Calculated properties

r2SCAN+rVV10 gives monoclinic C₂H₉N₄O₄P (Cc) an electron effective mass m* of 4.90 m_e. r2SCAN meta-GGA predicts that orthorhombic La-Pd-Ga compound LaPdGa₃ (Cmcm) has an elastic stiffness constant C11 of 147 GPa, an elastic stiffness constant C12 of 66.3 GPa, an elastic stiffness constant C13 of 71.3 GPa, an elastic stiffness constant C22 of 155 GPa, an elastic stiffness constant C23 of 62.9 GPa and an elastic stiffness constant C33 of 139 GPa. r2SCAN meta-GGA gives hexagonal Sc-Mg-Zn-Ga compound Sc₂MgZnGa₂ (P6̄m2) an ωp of 3.54 eV, a √⟨v_F²⟩ of 3.51 ×10⁵ m/s, a ρλ of 16.9 ×10⁻¹⁶ Ω m², a minimum plasma frequency of 2.86 eV, a plasma frequency along the direction where it is highest of 3.83 eV and a product of resistivity and electron mean free path along the most favourable axis of 15.8 ×10⁻¹⁶ Ω m². r2SCAN+U gives rhombohedral Ti₄Ge(PO₄)₆ (R3) an average QTAIM atomic volume of Ti of 6.8 Å^3, an average QTAIM atomic volume of Ge of 18.9 Å^3, an average QTAIM atomic volume of P of 2.7 Å^3 and an average QTAIM atomic volume of O of 15.7 Å^3. r2SCAN+U gives rhombohedral MnTi(BO₃)₂ (R3̄) a G-modulus of 78.4 GPa, an E-modulus of 201 GPa, a Poisson ratio of 0.28, a density of 3.82 g/cm³, a bulk modulus of 148 GPa and a universal elastic anisotropy index of 0.99. r2SCAN shifted to the HSE06 gap gives CdPaTaO6 (P-31c) a zero-frequency electronic refractive index of 2.07, an electronic part of the relative permittivity (εel) of 4.30, a refractive index at 589 nm of 2.12, an optical birefringence (λ → ∞) of 0.207, a birefringence at a wavelength of 589 nm of 0.225 and an Abbe no. of 31. r2SCAN meta-GGA predicts that rhombohedral barium zinc vanadium oxide BaZn₂V₂O₈ (R3̄) has an average Ba Bader charge of 1.68 e, an average Zn Bader charge of 1.42 e, an average V Bader charge of 2.23 e and an average O Bader charge of -1.12 e. r2SCAN meta-GGA predicts that monoclinic lanthanum rhodium germanide La₂RhGe₂ (C2/m) has a g(EF) of 0.70 per eV per atom. r2SCAN+rVV10 predicts that Rb4CuAuAs2 (C2/m) has an electron density-of-states effective mass of 0.50 m_e, an effective density of states in the conduction band at 300 K of 8.7e+18 cm^-3, an energy separation to the next conduction band of 0.27 eV, a hole eff. mass of 2.9 m_e, a density-of-states mass md* for holes of 2.7 m_e and a Nv at 300 K of 1.1e+20 cm^-3. r2SCAN meta-GGA gives tetragonal Ni-Pd-Au compound NiPd₃Au₄ (I4/mmm) a maximum integrated spin magnetization within an atomic sphere of 1.05 μ_B. r2SCAN meta-GGA gives cubic Y₄SiSe₃ (Pm3̄m) an yttrium 4d density of states at the Fermi energy per eV per yttrium atom of 0.51, a silicon 3p density of states at the Fermi energy per eV per silicon atom of 0.13 and a selenium 4p density of states at the Fermi energy per eV per selenium atom of 0.062. r2SCAN meta-GGA predicts that orthorhombic Ce-Pb-Sn compound Ce₃Pb₃Sn₄ (Cmmm) has a saturation magnetization of 0.046 T and a degree of spin polarisation at the Fermi energy of 1 %. r2SCAN meta-GGA predicts that hexagonal U-Pd-Ga compound UPdGa (P6̄2m) has a n(Ga 4s) per atom summed over filled states of 1.1, a DOS-weighted average of E − EF over occupied Ga 4s states of -6.41 eV, a n(Ga 4p) per atom summed over filled states of 2.0 and a DOS-weighted average of E − EF over occupied Ga 4p states of -2.64 eV. r2SCAN+rVV10 gives trigonal CsLaGeI₆ (P312) an abs(CQ) for La of 1.58 MHz, a position of the highest-frequency peak in the lanthanum NQR spectrum of 0.338 MHz, an electric field gradient Vzz at Ge of -1.00 ×10²¹ V/m², a quadrupole asymmetry parameter for germanium of 0.00, an abs(CQ) for Ge of 4.76 MHz and a position of the highest-frequency peak in the germanium NQR spectrum of 0.793 MHz. r2SCAN meta-GGA predicts that rhombohedral La-Ta-Fe compound LaTa₂Fe₉ (R3̄m) has an ωp of 2.70 eV, a √⟨v_F²⟩ of 2.51 ×10⁵ m/s, a ρλ of 18.3 ×10⁻¹⁶ Ω m², a minimum plasma frequency of 2.54 eV, a plasma frequency along the direction where it is highest of 2.78 eV and a product of resistivity and electron mean free path along the most favourable axis of 17.5 ×10⁻¹⁶ Ω m². r2SCAN meta-GGA gives tetragonal PrCr₂Si₂C (P4/mmm) a n(C 2p) per atom summed over filled states of 3.1 and a DOS-weighted average of E − EF over occupied C 2p states of -4.23 eV. r2SCAN meta-GGA gives hexagonal iron gallium germanide Fe₆GaGe (P6̄m2) an ωp of 4.51 eV, a √⟨v_F²⟩ of 4.29 ×10⁵ m/s, a ρλ of 12.1 ×10⁻¹⁶ Ω m², a minimum plasma frequency of 4.01 eV, a plasma frequency along the direction where it is highest of 5.36 eV and a product of resistivity and electron mean free path along the most favourable axis of 9.32 ×10⁻¹⁶ Ω m². r2SCAN+rVV10 gives monoclinic C₁₈N₂S₂Br₂F₁₀ (P2₁/c) an E_hull of 312 meV atom⁻¹, an E_coh of 5.34 eV/atom and a density of 2.36 g/cm³. r2SCAN meta-GGA predicts that AgV3O8 (P-3m1) has a n(Ag 4d) per atom summed over filled states of 9.9, a VBM-referenced center of mass of the occupied Ag 4d partial DOS of -1.02 eV, a n(V 3d) per atom summed over filled states of 2.9, a VBM-referenced center of mass of the occupied V 3d partial DOS of -3.97 eV, a n(O 2p) per atom summed over filled states of 4.7 and a VBM-referenced center of mass of the occupied O 2p partial DOS of -2.91 eV. r2SCAN+rVV10 predicts that Cs2LiEuCl6 (Fm-3m) has an average Cs Bader charge of 0.88 e, an average Li Bader charge of 0.92 e, an average Eu Bader charge of 1.98 e and an average Cl Bader charge of -0.78 e. r2SCAN+U gives monoclinic barium nickel iron fluoride BaNiFeF₇ (Cc) a volume of 13 Å^3/atom. r2SCAN meta-GGA gives hexagonal titanium nickel phosphide TiNiP (P6̄2m) an electric field gradient Vzz at Ti of -1.94 ×10²¹ V/m², a quadrupole asymmetry parameter for titanium of 0.02, an abs(CQ) for Ti of 11.6 MHz, a position of the highest-frequency peak in the titanium NQR spectrum of 2.48 MHz, an electric field gradient Vzz at Ni of 1.06 ×10²¹ V/m² and a quadrupole asymmetry parameter for nickel of 0.19. r2SCAN+rVV10 gives rhombohedral cesium cerium samarium sulfide Cs₄CeSm₃S₈ (R3̄m) an energy offset ΔE to the next same-spin valence band of 1.97 eV and an energy separation between the spin-up and spin-down valence-band maxima of 1.95 eV. r2SCAN + spin-orbit coupling gives monoclinic C₁₂H₁₄Cl₂N₂O₂ (C2/c) a spin-orbit-induced spin splitting in the valence band of 0.00 meV, a spin-splitting coefficient αVB of 0.00 eV Å, a spin splitting of the conduction band of 0.00 meV and a CB spin-splitting coefficient α of 0.00 eV Å. r2SCAN+rVV10 gives trigonal bismuth hafnium selenide BiHfSe (P3m1) an abs(CQ) for Hf of 646 MHz, a position of the highest-frequency peak in the hafnium NQR spectrum of 138 MHz, an electric field gradient Vzz at Se of 3.13 ×10²¹ V/m² and a quadrupole asymmetry parameter for selenium of 0.00. r2SCAN meta-GGA predicts that monoclinic calcium palladium scandium oxide Ca₂PdScO₆ (P2₁/c) has an elastic stiffness constant C44 of 83.6 GPa, an elastic stiffness constant C55 of 64.6 GPa, an elastic stiffness constant C66 of 80.8 GPa, an elastic stiffness constant C15 of -2.7 GPa, an elastic stiffness constant C25 of -0.5 GPa and an elastic stiffness constant C35 of 2.8 GPa. r2SCAN meta-GGA gives trigonal Ti-Pt-Al compound TiPt₃Al₂ (P3̄m1) a color coordinate L* of 77, an a* value of 1, a CIELAB b* (+ yellow, − blue) of 11 and a chroma in the CIE L*a*b* colour space of 11. r2SCAN shifted to the HSE06 gap gives rhombohedral sodium europium fluoride Na₃EuF₆ (R3̄) a zero-frequency electronic refractive index of 1.34, an electronic part of the relative permittivity (εel) of 1.81, a refractive index at 589 nm of 1.35, an optical birefringence (λ → ∞) of 0.028, a birefringence at a wavelength of 589 nm of 0.029 and an Abbe no. of 110. r2SCAN meta-GGA gives hexagonal Sc₄SnC₂S (P6̄m2) a G-modulus of 79.8 GPa, an E-modulus of 194 GPa, a Poisson ratio of 0.21, a density of 4.37 g/cm³, a bulk modulus of 113 GPa and a universal elastic anisotropy index of 0.05. r2SCAN meta-GGA gives trigonal cesium lithium ruthenium hydride Cs₂LiRuH₆ (P3̄m1) an electron effective mass m* of 8.50 m_e. r2SCAN+rVV10 predicts that monoclinic rubidium scandium uranium selenide Rb₃ScU₂Se₆ (C2/m) has an opposite-spin valence band edge below the VBM of 2.11 eV and an absolute difference between majority- and minority-spin CBM energies of 0.30 eV. r2SCAN shifted to the HSE06 gap predicts that hexagonal barium iridium niobium oxide Ba₃Ir₂NbO₉ (P6₃/mmc) has a calculated E_onset − Eg of 0.20 eV, a direct absorption edge (α = 10 μm⁻¹) of 1.58 eV, an absorption coefficient at 589 nm from direct transitions of 7.3 per μm and a η_max of an ideal 0.5 μm thick solar cell (direct transitions only) of 27.2 %.